Calculated properties

SrHg2O2Cl2 in P2_1/c, 300 K by r2SCAN meta-GGA → third- to second-order force ratio F3/F2 in percent at classical thermal displacements 19, percentage share of four-phonon interactions in the scattering of heat-conducting phonons 10, wave-like tunneling share of κL in percent 18
Bi2IrO6 in Pc, at 300 K by r2SCAN meta-GGA → third- to second-order force ratio F3/F2 in percent at classical thermal displacements 15, percentage share of four-phonon interactions in the scattering of heat-conducting phonons 10, wave-like tunneling share of κL in percent 28
MgZnS2 in I-42d, 300 K by r2SCAN meta-GGA → third- to second-order force ratio F3/F2 in percent at classical thermal displacements 21, percentage share of four-phonon interactions in the scattering of heat-conducting phonons 9, wave-like tunneling share of κL in percent 1
LiLa2OsO6 in P2_1/c, 300 K by r2SCAN meta-GGA → third- to second-order force ratio F3/F2 in percent at classical thermal displacements 16, percentage share of four-phonon interactions in the scattering of heat-conducting phonons 6, wave-like tunneling share of κL in percent 11
Cu3ZnCr8Se16 in R3m, 600 K by r2SCAN meta-GGA → third- to second-order force ratio F3/F2 in percent at classical thermal displacements 27, percentage share of four-phonon interactions in the scattering of heat-conducting phonons 12, wave-like tunneling share of κL in percent 7
MnScAlS4 in Imma, 600 K by r2SCAN meta-GGA → third- to second-order force ratio F3/F2 in percent at classical thermal displacements 27, percentage share of four-phonon interactions in the scattering of heat-conducting phonons 17, wave-like tunneling share of κL in percent 15
Sr3Te2Se in Immm, 600 K by r²SCAN+rVV10 → third- to second-order force ratio F3/F2 in percent at classical thermal displacements 26, percentage share of four-phonon interactions in the scattering of heat-conducting phonons 21, wave-like tunneling share of κL in percent 7
CrVO4-type FePO4, 600 K by r²SCAN+U → third- to second-order force ratio F3/F2 in percent at classical thermal displacements 17, percentage share of four-phonon interactions in the scattering of heat-conducting phonons 13, wave-like tunneling share of κL in percent 12